DFT results

CuInSnSe4 in Imma; r2SCAN; ΔHf: -0.49 eV per atom
Hg4GeS6 in Cc; r2SCAN; ΔHf: -0.26 eV per atom
Ag4GeTe4 in Cmcm; r2SCAN; ΔHf: -0.05 eV per atom
ZrMoN in P-62m; r2SCAN; ΔHf: -0.33 eV per atom
Ge5Te6 in C2/c; r2SCAN; ΔHf: -0.01 eV per atom
GaTa4Te4Se4 in F-43m; r2SCAN+rVV10; ΔHf: -0.68 eV per atom
SrAcCrO4 in I4mm; r2SCAN; ΔHf: -3.14 eV per atom
LaTh3N4 in Cmmm; r2SCAN; ΔHf: -1.71 eV per atom